Simulation summary

crystal, space group, theory, E_f [eV/atom]
half-Heusler LiBeAs, -, r2SCAN, -0.51
Bi2Th3O7Se2, R-3m, r²SCAN+rVV10, -2.98
LiLuMgAg, F-43m, r2SCAN, -0.14
SrCa5P4, P-3m1, HSE06, -1.24
Rb3AuTe, P63/m, r²SCAN+rVV10, -0.82
La3Mg, Pm-3m, PBE, -0.03
Mg2Ag3, P2/m, r2SCAN, -0.14
LuYF6, P-1, r2SCAN, -4.42